Calculated properties

4H-RuBaO3, neutral vacancy on the Ba sublattice (site 2 of 2), 40-atom supercell / GGA-PBE (remark: doubtful) / density of electronic states g(E) within roughly 0.4 eV on either side of the Fermi level 0.598 states/eV per atom
Sn2S2SeTe [P3m1], under -0.75% of biaxial strain in the (0001) plane (on the ordered crystal's own axes) / PBE+D3(BJ) / density of electronic states g(E) within roughly 0.4 eV on either side of the Fermi level 0.275 states/eV per atom
ReMoS2Te2 [Imm2, no. 44], neutral vacancy on the Te sublattice (next to 1 Mo and 2 Re), 24-atom supercell / r2SCAN+SOC / density of electronic states g(E) within roughly 0.4 eV on either side of the Fermi level 0.372 states/eV per atom
CoVTe4 [P-6m2] / rev-vdW-DF2 / density of electronic states g(E) within roughly 0.4 eV on either side of the Fermi level 0.712 states/eV per atom / spin polarization ratio near the Fermi energy -13.23 % / maximum atom-resolved spin moment 0.755 μ_B
VWNb2O8 [P2/m, no. 10], substitutional F impurity at the O site (next to 1 Nb and 2 V), dopant: F, 12.5% / LDA (remark: doubtful: the cell's symmetry or starting geometry may have kept it from a lower structure) / density of electronic states g(E) within roughly 0.4 eV on either side of the Fermi level 0.498 states/eV per atom / spin polarization ratio near the Fermi energy 6.93 % / net spin magnetic moment per cell 0.762 μ_B / maximum atom-resolved spin moment 0.587 μ_B
MoNbS4 [P-6m2, no. 187], substitutional Sc impurity at the Nb site, 1 of 4 replaced / PW91 / density of electronic states g(E) within roughly 0.4 eV on either side of the Fermi level 0.274 states/eV per atom
InAs [I-4m2, no. 119] / GGA-PBEsol / density of electronic states g(E) within roughly 0.4 eV on either side of the Fermi level 0.387 states/eV per atom
VAl [P-6m2] / GGA-PBEsol / density of electronic states g(E) within roughly 0.4 eV on either side of the Fermi level 0.793 states/eV per atom
Ta4CN [P-3m1], Mo substituting for Ta (next to 3 C), 1 in 16 / r²SCAN / density of electronic states g(E) within roughly 0.4 eV on either side of the Fermi level 0.361 states/eV per atom
Nb4C3N [Pm-3m] / GGA-PBEsol / density of electronic states g(E) within roughly 0.4 eV on either side of the Fermi level 0.395 states/eV per atom
CrVP2Se8 [C2, no. 5] / LDA / density of electronic states g(E) within roughly 0.4 eV on either side of the Fermi level 0.391 states/eV per atom / spin polarization ratio near the Fermi energy 64.80 % / maximum atom-resolved spin moment 2.792 μ_B
SnGe3 [P3m1], Bi substituting for Ge (next to 1 Ge and 3 Sn), 1 in 27 / GGA-PBEsol / density of electronic states g(E) within roughly 0.4 eV on either side of the Fermi level 0.171 states/eV per atom
TiN, substitutional Cl impurity at the N site, 1 of 16 replaced / revTPSS / density of electronic states g(E) within roughly 0.4 eV on either side of the Fermi level 0.392 states/eV per atom
Hf2TeSe3 [P-3m1], Nb substituting for Hf (next to 4 Se and 2 Te), 12.5% Nb / r2SCAN+D3(BJ) / density of electronic states g(E) within roughly 0.4 eV on either side of the Fermi level 0.192 states/eV per atom
MnS [Fm-3m, no. 225] / LDA / density of electronic states g(E) within roughly 0.4 eV on either side of the Fermi level 0.842 states/eV per atom / spin polarization ratio near the Fermi energy -33.49 % / maximum atom-resolved spin moment 3.185 μ_B [measured: MnS (α, Fm-3m): ordered moment = 5 μB (for Mn, 4.2 K)]
Nb8C3N3 [C222, no. 21] / GGA-PBEsol / density of electronic states g(E) within roughly 0.4 eV on either side of the Fermi level 0.446 states/eV per atom
delta-FeSe / GGA-PBEsol / density of electronic states g(E) within roughly 0.4 eV on either side of the Fermi level 1.152 states/eV per atom / spin polarization ratio near the Fermi energy -44.73 % / maximum atom-resolved spin moment 2.189 μ_B
Ga2BaH2 [P-3m1, no. 164], substitutional F impurity at the H site, 1 of 12 replaced / PBEsol+D3 / density of electronic states g(E) within roughly 0.4 eV on either side of the Fermi level 0.080 states/eV per atom
L12 Pt3Pd / LDA (remark: doubtful) / density of electronic states g(E) within roughly 0.4 eV on either side of the Fermi level 1.450 states/eV per atom
Al3Cu2 [P-3m1, no. 164], at a (0001) biaxial strain of +1.6% / optB86b-vdW / density of electronic states g(E) within roughly 0.4 eV on either side of the Fermi level 0.296 states/eV per atom
CrWTe4 [P-6m2, no. 187], neutral native Te interstitial, 24-atom supercell / rev-vdW-DF2 / density of electronic states g(E) within roughly 0.4 eV on either side of the Fermi level 0.322 states/eV per atom / spin polarization ratio near the Fermi energy 14.50 % / net spin magnetic moment per cell 1.985 μ_B / maximum atom-resolved spin moment 2.123 μ_B
SnSi2 [I4/mmm], neutral Si vacancy, 27-atom cell / LDA (remark: doubtful) / density of electronic states g(E) within roughly 0.4 eV on either side of the Fermi level 0.478 states/eV per atom
BiRu3Hf3As2 [P3, no. 143] / SCAN / density of electronic states g(E) within roughly 0.4 eV on either side of the Fermi level 0.448 states/eV per atom
WTiZrSi6 [P2, no. 3], neutral vacancy on the Zr sublattice, 36-atom supercell / GGA-PBEsol / density of electronic states g(E) within roughly 0.4 eV on either side of the Fermi level 0.342 states/eV per atom